Simulation summary

Task: estimate the r²SCAN result for an O atom (neighbours Ga at 1.88 Å (which has 5 O), Zn at 1.96 Å (3 O), In at 2.07 Å (4 O); 2.64 Å from the defect) at an O vacancy (charge +1; the missing O was bonded to 1 In, 1 Ga and 1 Zn; nearest metals Ga at 1.7 Å, Zn at 2.1 Å, In at 2.2 Å, Zn at 2.8 Å and Zn at 3.0 Å) in amorphous InGaZnO4 (remark: not checked against measurements; a learned potential made the glass; this form is never the stable one in HSE06).
Answer: ¹⁷O Fermi contact term -17.7 MHz, smallest-magnitude principal value of the ¹⁷O hyperfine tensor -7.1 MHz, intermediate-magnitude principal value of the ¹⁷O hyperfine tensor -7.2 MHz and largest-magnitude ¹⁷O A-tensor principal component -38.7 MHz

Task: estimate the LAK on r2SCAN geometries result for an O atom (neighbours Ga at 1.82 Å (which has 3 O), Zn at 1.87 Å (4 O), Zn at 1.95 Å (4 O); 3.23 Å from the defect) at an O vacancy holding one H (charge 0; as H on metal; the missing O was bonded to 1 Ga and 3 Zn; nearest metals Zn at 1.8 Å, Ga at 1.8 Å, Zn at 2.9 Å, Zn at 3.4 Å and Zn at 3.4 Å) in amorphous In-Ga-Zn-O (In:Ga:Zn = 1:1:2) (remark: not checked against measurements; a learned potential made the glass; this form is never the stable one in HSE06).
Answer: ¹⁷O Fermi contact term -50.5 MHz, smallest-magnitude principal value of the ¹⁷O hyperfine tensor -33.1 MHz, intermediate-magnitude principal value of the ¹⁷O hyperfine tensor -33.9 MHz and largest-magnitude ¹⁷O A-tensor principal component -84.6 MHz